Simulation summary

Q: What does DFT (r2SCAN) give for CaTaNO₂ in I4/mcm?
A: The formation enthalpy is -2.63 eV/atom.

Task: estimate the hybrid DFT (HSE06) result for NbSiC₂ in Pmn2₁ (remark: doubtful: it includes the strain energy of another functional's geometry).
Answer: formation enthalpy 0.09 eV/atom

Q: What does DFT-LDA give for a slab cut parallel to the (001) plane of Cr₂TeO₆ (~9 Å thick, outermost O replaced by S)?
A: The net spin moment is 0.44 μB/atom.

Task: estimate the HSE12s result for the (001) surface of Ra2PdO3 in Immm (20.2 Å film) (remark: doubtful: this k-mesh is coarse for a metal).
Answer: electron affinity (EA) 1.15 eV

Task: estimate the PET-MAD-S 1.6 (machine-learned potential) result for the Li_{Cu} defect (site 2 of 4) in PdCu₄ in P4₂/m (1/32 substitution).
Answer: substitution energy -0.52 eV

Task: estimate the DFT-LDA result for the neutral V_{N} defect (next to 1 Ga) in In₂Ga₂N₃As in R3m (pure-element reservoirs, 32-atom supercell) (remark: doubtful: it includes the strain energy of another functional's geometry).
Answer: formation energy 1.86 eV

Q: What does DFT-LDA give for Hg substituting for Zn in Cu6Zn in R-3 (1 in 4) (remark: doubtful: it includes the strain energy of another functional's geometry)?
A: The substitution energy is 0.50 eV.

Task: estimate the DFT (PBEsol) result for a neutral Pd vacancy in MoPd12 in Im-3 (26-atom cell, Pd-rich).
Answer: formation energy 1.53 eV

Q: What does DFT-LDA give for TaSn3S6Se2 in Pm?
A: The density of states within about 0.4 eV of the Fermi energy is 0.187 states/eV per atom.

Q: What does DFT (PBEsol) give for the neutral Ti_{Mo} defect (4-fold site) in Ti₅Mo₅Ge₃Si₃ in Cm (supercell of 32 atoms)?
A: The density of states within about 0.4 eV of the Fermi energy is 0.529 states/eV per atom.

Q: What does DFT (r2SCAN) give for In substituting for Pd in MgSc4PdCu2 in R-3m (1 in 4)?
A: The a is 4.737 Å, the cell length c is 23.34 Å, the average distance from the dopant site to its 8 nearest neighbors is 2.951 Å and the ΔV/V (per-atom volumes) is 1.768 %.

Q: What does DFT (PBEsol) give for the Pt_{Ru} defect in La₃Ru in Pnma (1/8 substitution)?
A: The density of states within about 0.4 eV of the Fermi energy is 1.149 states/eV per atom.

Q: What does rVV10 give for a sheet of PtSn2Nb2S10 in Cm (1 layer)?
A: The cleavage energy E_cl is 0.38 J/m2.

Q: What does r2SCAN+SOC give for the (010) surface plane of HfRhAs in Pnma (7.8-Å-thick slab)?
A: The work function φ is 4.34 eV.

Task: estimate the r2SCAN+rVV10 result for the Ge_{Ga} defect in SrGa₂B₂O₇ in R32 (12.5% Ge doping).
Answer: theoretical widest band gap in the vicinity of the Fermi level 3.249 eV and theoretical ε(lowest unoccupied) − ε(highest occupied) 0.463 eV

Task: estimate the DFT (r2SCAN) result for the (001) surface plane of HoAu₂ in I4/mmm (4.5-Å-thick slab).
Answer: work function φ 4.32 eV